Computed values

sodium magnesium antimonide (NaMgSb) in P4/nmm, tetragonal, (001) facet / r²SCAN / ionization potential (IP): 3.24 eV
gamma-Ca2SiO4 in Pnma, (100) surface / r²SCAN / ionization potential (IP): 4.55 eV